First-principles data

With GAM, we obtain for SiS2 (110) in Pna21 (13.9 Å film) a VBM depth below vacuum of 6.27 eV. Calculations on aluminum incorporated on the cobalt sublattice (site 1 of 3) in NiCo3La2Si4 in C222 (1 in 9) with DFT-r2SCAN yield a mean density of states in a window of roughly ±0.4 eV centred on EF of 0.550 states/eV per atom, a spin polarization near EF of 4.23 %, a net magnetic moment of the simulation cell (spin only) of 8.184 Bohr magnetons and a largest local magnetic moment (spin contribution) of 1.246 Bohr magnetons. With optPBE-vdW, we obtain for cadmium incorporated on the palladium sublattice (12-fold site) in Cu4Pd8La in C2/m (1 in 16) (remark: doubtful: it includes the strain energy of another functional's geometry) an energy of substitution of -0.24 eV. With PET-OMAD-S+D3(BJ) (machine-learned potential), we obtain for GaAl3As2P2 in Pm a bulk modulus K of 79 GPa. With optPBE-vdW, we obtain for Al2BAs3 (010) in Imm2 (11.4 Å film) a calculated Eg (direct) of 0.956 eV. With DFT-r2SCAN, we obtain for Al3CuNi2 in P21/m a mean density of states in a window of roughly ±0.4 eV centred on EF of 0.284 states/eV per atom. With LDA+SOC, we obtain for rock-salt LuBi in Fm-3m a mean density of states in a window of roughly ±0.4 eV centred on EF of 0.202 states/eV per atom. Calculations on In3Rh2La2 (100) in C2/m (4.7 Å film) with DFT-r2SCAN yield a mean density of states in a window of roughly ±0.2 eV centred on EF of 0.742 states/eV per atom. Calculations on the (010) surface of CdZn4Se4Te in Imm2 (4.1 Å film) with DFT (LDA) yield a calculated Eg (direct) of 1.589 eV. With r²SCAN+D3(BJ), we obtain for a neutral sulfur vacancy (site 6 of 7) in ordered MoVS3.5Se0.5 in P3m1 (36-atom cell) an average displacement of first-nearest-neighbor atoms away from the defect site of -0.008 Å and a largest host-atom relaxation distance of 0.094 Å. With DFT-PBEsol, we obtain for the (110) surface of IrCoGa2 in P4/mmm (4.2 Å film) a net spin moment of 0.31 μB per atom. Calculations on ZnAg2La3 (101) in P4/mmm (10.6 Å film) with r²SCAN+SOC yield a γ_surf of 1.06 J/m². With OFR2, we obtain for FeB in Pnma a net spin moment of 0.58 μB per atom. Measurements on FeB (Pnma) find a saturation moment per atom of 0.56 μB (extrapolated to 0 K). Calculations on indium incorporated on the cadmium sublattice in CdPbI4 in C2/m (1 in 6) with vdW-DF-cx (remark: doubtful) yield a net magnetic moment of the simulation cell (spin only) of 0.500 Bohr magnetons and a largest local magnetic moment (spin contribution) of 0.157 Bohr magnetons. With rev-vdW-DF2, we obtain for Sn2Rh2Sr (100) in I4/mmm (6.6 Å film) a WF of 3.93 eV. Calculations on a nanosheet of hexagonal In2ZnS4 in P63mc (1 layer) with rev-vdW-DF2 yield a cleavage energy of 0.49 J/m².